Q: What does DFT (r2SCAN) give for Ga3Ni3Ir3Mg2Li [Imm2]?
A: The average bond length from Li to its 8 closest atoms is 2.522 angstrom.